(11-20) hcp Lu surface, 5.3 Å film | SevenNet-l3i5 (machine-learned potential) | specific surface energy: 0.75 J/m²
tetragonal Cs1 F2 K1 in P4/mmm, #123 | rSCAN (remark: doubtful: it includes the strain energy of another functional's geometry) | mixing energy relative to CsF and KF in the Fm-3m structure: 66.58 meV per atom
Ge3 H1, sheet, with Br for the outermost H | GGA-PBE | conduction band minimum below the vacuum level: 5.12 eV
orthorhombic Ge1 O4 Ti1 in Pnc2, #30 | HSE | calculated largest eigenvalue gap in the neighborhood of the Fermi level: 4.016 eV | calculated energy separation between the highest filled and lowest empty states: 4.016 eV